Computed values

GGA-PBEsol predicts that In3B2P2As3 (space group Cm) (remark: doubtful: it relaxed to a cell whose proportions differ from the given one's by over 8%) has a density of states within about 0.4 eV of the Fermi level of 0.098 states/eV per atom. r²SCAN gives a silver-on-indium substitution (Ag(In)) in InGaZnO4 (space group R3m) (1 in 4) a net spin moment of the cell of 2 μB and a largest spin moment on one atom of 0.749 μB.